## Ga dangling-bond site backed by three N and substituted with Si, near the interface of SiO2 on the polar orientations of Al0.25Ga0.75N, 0.5 Å into the Al0.25Ga0.75N from interface 1, the metal face, (0001), of Al0.25Ga0.75N against SiO2
HISS results
remark: one site in one model; one charge is only metastable; the defect moves or rebonds away from this site; the carrier is trapped on other atoms nearby; the same calculation in HSE06 missed its lab check
transition level above valence band of Al0.25Ga0.75N (-1/-2): 4.61 eV

## an N vacancy near the interface of Al2O3 on Al0.25Ga0.75N(0001), 1.5 Å into the Al0.25Ga0.75N from interface 1, the Ga face, (0001), of Al0.25Ga0.75N against Al2O3
TASK results
remark: one site in one model; a metastable level in HSE06; the defect moves or rebonds away from this site; includes a wider rearrangement of the stack; an unsure charge correction; the same calculation in HSE06 missed its lab check
transition level above valence band of Al0.25Ga0.75N (+2/+1): 1.31 eV